compound & space group & system & functional & result \\
\hline
CaAgSi₃ & I4mm & - & r²SCAN & ρλ along the c-axis 59.92 10⁻¹⁶ Ω m² \\
ordered InAs₀.₄Sb₀.₆ & I4̄m2 & - & PET-OMAD-S (machine-learned potential) & stiffness matrix element C44 28.71 GPa; Voigt-Reuss-Hill Poisson ratio ν_VRH 0.302; HV (empirical estimate) 3.185 GPa; polycrystalline longitudinal sound velocity 3.624 km s⁻¹; isotropic aggregate VS 1.931 km s⁻¹; Debye temperature (elastic) 202.3 K \\
In2ZrF6 & C2/m & -1% uniaxial strain along [100] & PBEsol & elastic strain energy 0.152 meV/atom; stress along the uniaxial loading direction (positive for tension) -0.271 GPa \\
MnIr8 & I4/mmm & - & MACE-MPA-0 (machine-learned potential) & formation energy from the elements -0.1 eV per atom \\
Hf₃VN₄ & P6̄m2 & - & HSE06 & DOS near EF (about ±0.2 eV) 0.345 states/eV per atom \\
CsBi₂F₇ & Cmmm & - & PET-MAD-S 1.6 (machine-learned potential) & volume per atom 20 A^3/atom \\
anti-CdI2-type Ti2O & P-3m1 & - & HSE12s & lowest Γ-point phonon frequency excluding acoustic modes (imaginary reported as negative) 188.3 cm-1 \\
C₆N₆O₃ & P6₃/m & - & MACE-MPA-0+D3(BJ) (machine-learned potential) & bulk modulus K 16 GPa \\
ordered ZnSe₀.₂₅S₀.₅Te₀.₂₅ & Cm & +2.4% uniaxial deformation along [100] & PET-OMat-S (machine-learned potential) & elastic strain energy 2.838 meV/atom; stress along the uniaxial loading direction (positive for tension) 1.662 GPa \\
Ti₂TaAl₃ & Pmmm & - & MACE-MPA-0 (machine-learned potential) & volume per atom 16 A^3/atom \\
ordered In₂Se₂.₅S₀.₅ & Cm & -2.4% uniaxial deformation along [010] & rVV10 & volume per atom 26 A^3/atom \\
MgScRhSn & F4̄3m & - & PBEsol & DOS near EF (about ±0.2 eV) 0.533 states/eV per atom; Hill shear modulus 19.03 GPa; Young's modulus (Voigt–Reuss–Hill average) 53.68 GPa; stiffness matrix element C11 105.2 GPa; stiffness matrix element C12 96.97 GPa; stiffness matrix element C44 45.66 GPa \\